Within DFT-PBEsol, CsNaHgSe2 [No. 119] is found to have a cell volume per atom of 29.6 A^3/atom. TlLiMg3O4 [No. 8] was studied in hybrid DFT (HSE06), where its cell volume per atom equals 12.7 A^3/atom. AlB3P2Sb2 [Cmm2] (at 3 GPa) was studied in hybrid DFT (HSE06), where its cell volume per atom equals 16.4 A^3/atom. CsSbN [C2/m] was studied in HSEsol, where its cell volume per atom equals 37.2 A^3/atom.